First-principles data

| Formula | Case | Theory | Remark | Result |
|---|---|---|---|---|
| surface reaction Al(CH₃)₂F_ads → Al(CH₃)F_ads + CH₃_ads over Mo(111) | - | harmonic transition-state theory on r2SCAN+rVV10//rev-vdW-DF2 | the same calculation in rev-vdW-DF2 missed its lab check on barriers; the saddle has no imaginary mode on a rigid slab | log10 of the forward rate constant in s⁻¹ (200 °C) 7.5; log10 of the forward rate constant in s⁻¹ (300 °C) 8.3; log10 of the forward rate constant in s⁻¹ (400 °C) 8.9; log10 of the backward rate constant in s⁻¹ (300 °C, per site at unit coverages) 9.2; log10 of the reaction probability per collision from the gas (300 °C) 0.0 |
| reaction Ir(hfac)(CO)* → Ir(hfac)* + CO* on Ir(111) | hfac: hexafluoroacetylacetonate | harmonic transition-state theory on RPBE//rev-vdW-DF2 | - | log10 of the forward rate constant in s⁻¹ (200 °C) 13.0; log10 of the forward rate constant in s⁻¹ (300 °C) 13.1; log10 of the forward rate constant in s⁻¹ (400 °C) 13.1; log10 of the backward rate constant in s⁻¹ (300 °C, per site at unit coverages) 0.5 |
| BH₃* + Cl* -> BH₂* + HCl* on Ru (0001) | - | harmonic transition-state theory on optB88-vdW//rev-vdW-DF2 | the same calculation in rev-vdW-DF2 missed its lab check on barriers; no saddle, and the path may rise further | log10 of the forward rate constant in s⁻¹ (200 °C, per site at unit coverages) -6.6; log10 of the forward rate constant in s⁻¹ (300 °C, per site at unit coverages) -2.8; log10 of the forward rate constant in s⁻¹ (400 °C, per site at unit coverages) 0.0; log10 of the backward rate constant in s⁻¹ (300 °C, per site at unit coverages) 12.8 |
| Ir(CH₂CHCH₂)(CO) dissociation into Ir(CO) and CH₂CHCH₂ on the Si-terminated (011) surface of IrSi (lattice axes b < a < c) | - | harmonic transition-state theory on r2SCAN+rVV10//rev-vdW-DF2 | the same calculation in rev-vdW-DF2 missed its lab check on barriers | log10 of the forward rate constant in s⁻¹ (200 °C) 7.3; log10 of the forward rate constant in s⁻¹ (300 °C) 8.3; log10 of the forward rate constant in s⁻¹ (400 °C) 9.0; log10 of the backward rate constant in s⁻¹ (300 °C, per site at unit coverages) 7.7 |
| reaction CH3C* → CH3* + C* on N-terminated ε-TaN(10-11) | - | harmonic transition-state theory on RPBE//rev-vdW-DF2 | - | log10 of the forward rate constant in s⁻¹ (200 °C) -5.9; log10 of the forward rate constant in s⁻¹ (300 °C) -2.6; log10 of the forward rate constant in s⁻¹ (400 °C) -0.3; log10 of the backward rate constant in s⁻¹ (300 °C, per site at unit coverages) 2.0 |
| the reaction CH2CHC* → CHCHC* + H* on Ni(111) | - | harmonic transition-state theory on RPBE//rev-vdW-DF2 | - | log10 of the forward rate constant in s⁻¹ (200 °C) 7.0; log10 of the forward rate constant in s⁻¹ (300 °C) 8.1; log10 of the forward rate constant in s⁻¹ (400 °C) 8.8; log10 of the backward rate constant in s⁻¹ (300 °C, per site at unit coverages) 8.3 |
| elementary step Al(CH₃)₂Cl₂* + TiCl₃* → Ti(CH₃)Cl₃* + Al(CH₃)Cl₂* on the Al-terminated (110) surface of γ-TiAl | - | harmonic transition-state theory on optB88-vdW//rev-vdW-DF2 | the same calculation in rev-vdW-DF2 missed its lab check on barriers; the saddle is only one stage's, and another may be higher; DFT didn't follow the whole path; the saddle is mainly another motion than the bond's breaking | log10 of the forward rate constant in s⁻¹ (200 °C, per site at unit coverages) 3.7; log10 of the forward rate constant in s⁻¹ (300 °C, per site at unit coverages) 5.0; log10 of the forward rate constant in s⁻¹ (400 °C, per site at unit coverages) 5.9; log10 of the backward rate constant in s⁻¹ (300 °C, per site at unit coverages) 2.2 |
| reaction N(CH3)2* + NH3* → HN(CH3)2* + NH2* on Mo/N-terminated β-Mo2N(001) | - | harmonic transition-state theory on RPBE//rev-vdW-DF2 | the program warned about an electronic state | log10 of the forward rate constant in s⁻¹ (200 °C, per site at unit coverages) 12.4; log10 of the forward rate constant in s⁻¹ (300 °C, per site at unit coverages) 12.3; log10 of the forward rate constant in s⁻¹ (400 °C, per site at unit coverages) 12.3 |
| CH₃CHCH₂(a) → CH₃CHCH(a) + H(a) on the Rh(111) facet | - | harmonic transition-state theory on r2SCAN+rVV10//rev-vdW-DF2 | the same calculation in rev-vdW-DF2 missed its lab check on barriers; the slab's lower magnetic state isn't used | log10 of the forward rate constant in s⁻¹ (200 °C) 10.0; log10 of the forward rate constant in s⁻¹ (300 °C) 10.5; log10 of the forward rate constant in s⁻¹ (400 °C) 10.9; log10 of the backward rate constant in s⁻¹ (300 °C, per site at unit coverages) 7.6; log10 of the reaction probability per collision from the gas (300 °C) 0.0 |
| cleavage of chlorine from surface-bound SiClOCH(CH₃)₂, with SiOCH(CH₃)₂ and Cl both staying adsorbed, on C54-TiSi₂(111) terminated by silicon | - | harmonic transition-state theory on optB88-vdW//rev-vdW-DF2 | the same calculation in rev-vdW-DF2 missed its lab check on barriers | log10 of the forward rate constant in s⁻¹ (200 °C) 5.7; log10 of the forward rate constant in s⁻¹ (300 °C) 6.9; log10 of the forward rate constant in s⁻¹ (400 °C) 7.7; log10 of the backward rate constant in s⁻¹ (300 °C, per site at unit coverages) 10.3 |
| step Si₂H₆* + Br* → SiH₃SiH₂* + HBr* on the Si-terminated (112) facet of the tetragonal phase of MoSi₂ | - | harmonic transition-state theory on rev-vdW-DF2 | this method missed its lab check on barriers; a lower path, on which other bonds change too, may exist | log10 of the forward rate constant in s⁻¹ (200 °C, per site at unit coverages) -0.1; log10 of the forward rate constant in s⁻¹ (300 °C, per site at unit coverages) 2.0; log10 of the forward rate constant in s⁻¹ (400 °C, per site at unit coverages) 3.6; log10 of the backward rate constant in s⁻¹ (300 °C, per site at unit coverages) 7.3 |
| the reaction SiHN(CH3)2* → SiN(CH3)2* + H* on Si-terminated TaSi2(10-12) | - | harmonic transition-state theory on r2SCAN+rVV10//rev-vdW-DF2 | the same calculation in rev-vdW-DF2 missed its lab check on barriers | log10 of the forward rate constant in s⁻¹ (200 °C) 12.6; log10 of the forward rate constant in s⁻¹ (300 °C) 12.9; log10 of the forward rate constant in s⁻¹ (400 °C) 13.1; log10 of the backward rate constant in s⁻¹ (300 °C, per site at unit coverages) 10.0 |
| reaction MoCp2* → Mo(Cp)* + (Cp)* on Si-terminated Mo3Si(110) | - | harmonic transition-state theory on optB88-vdW//rev-vdW-DF2 | the same calculation in rev-vdW-DF2 missed its lab check on barriers | log10 of the forward rate constant in s⁻¹ (200 °C) 12.0; log10 of the forward rate constant in s⁻¹ (300 °C) 12.2; log10 of the forward rate constant in s⁻¹ (400 °C) 12.4; log10 of the backward rate constant in s⁻¹ (300 °C, per site at unit coverages) 1.4 |
| SiI₃CH₂CHCH₂* dissociation into CH₂CHCH₂* and SiI₃* on the Ni/Si-terminated NiSi(111) surface | - | harmonic transition-state theory on optB88-vdW//rev-vdW-DF2 | the same calculation in rev-vdW-DF2 missed its lab check on barriers | log10 of the forward rate constant in s⁻¹ (200 °C) 1.1; log10 of the forward rate constant in s⁻¹ (300 °C) 3.4; log10 of the forward rate constant in s⁻¹ (400 °C) 5.1; log10 of the backward rate constant in s⁻¹ (300 °C, per site at unit coverages) -8.6; log10 of the reaction probability per collision from the gas (300 °C) -0.1 |
| Al(N(CH₃)₂)(CH₃O)* → Al(N(CH₃)₂)* + CH₃O* on the Al-terminated Al₃Ta(110) surface | - | harmonic transition-state theory on RPBE//rev-vdW-DF2 | - | log10 of the forward rate constant in s⁻¹ (200 °C) 5.1; log10 of the forward rate constant in s⁻¹ (300 °C) 6.4; log10 of the forward rate constant in s⁻¹ (400 °C) 7.2; log10 of the backward rate constant in s⁻¹ (300 °C, per site at unit coverages) 11.4 |
| surface reaction CH₃C(O)NC_ads → CH₃_ads + CNCO_ads over Co(0001) | - | harmonic transition-state theory on r2SCAN+rVV10//rev-vdW-DF2 | the same calculation in rev-vdW-DF2 missed its lab check on barriers | log10 of the forward rate constant in s⁻¹ (200 °C) -6.5; log10 of the forward rate constant in s⁻¹ (300 °C) -3.2; log10 of the forward rate constant in s⁻¹ (400 °C) -0.9; log10 of the backward rate constant in s⁻¹ (300 °C, per site at unit coverages) 1.5 |